First-principles data

| crystal | space group | system | theory | remark | surface energy γ [J/m²] |
|---|---|---|---|---|---|
| monoclinic Rb4RuO5 (rubidium ruthenium oxide) | C2, no. 5 | (100)-oriented surface | r²SCAN | - | 0.4 |
| rhombohedral ZnGa4As4S | R3m, no. 160 | (11-20)-oriented surface | r²SCAN+rVV10 | - | 0.8 |
| Li4Sn3O8 | R-3m | (0001) surface | r²SCAN | - | 0.6 |
| cubic Ti-Mn compound Ti3Mn | Fm-3m, no. 225 | (310)-oriented surface | r²SCAN | - | 2.0 |
| rhombohedral Sc-Zr-Co compound Sc2ZrCo9 | R-3m, no. 166 | (11-26)-oriented surface | r²SCAN | - | 2.2 |
| Sr3ZnIn | P21/m | (10-2) surface | r²SCAN | - | 0.5 |
| monoclinic Sb3Se2 | C2/m, no. 12 | (001)-oriented surface | r²SCAN+rVV10 | - | 0.3 |
| hexagonal La-Pd-In compound La3Pd2In3 | P-62m, no. 189 | (11-21)-oriented surface | r²SCAN | - | 0.9 |
| tetragonal Sc-Ti-Ni compound Sc3TiNi4 | P4/mmm, no. 123 | (103)-oriented surface, NM calculation | r²SCAN | - | 1.6 |
| cryolite-type sodium hexafluoroindate | - | (011)-oriented surface | r²SCAN | - | 0.5 |
| rhombohedral Nb-Mo compound NbMo6 | R-3m, no. 166 | (02-21)-oriented surface | r²SCAN | - | 3.2 |
| cubic Li-Pt compound LiPt7 | Fm-3m, no. 225 | (331)-oriented surface | r²SCAN | - | 1.9 |
| trigonal Li2ZnS2 (lithium zinc sulfide) | P3m1, no. 156 | (10-13)-oriented surface | r²SCAN+rVV10 | - | 0.6 |
| tetragonal ZnNiGeO4 | P4122, no. 91 | (001)-oriented surface | r²SCAN+U | - | 1.3 |
| triclinic Cs2Li2GeO4 | P-1, no. 2 | (100)-oriented surface | r²SCAN | - | 0.3 |
| CaGe6N8 | Imm2 | (031) surface | r²SCAN | may be polar | 1.6 |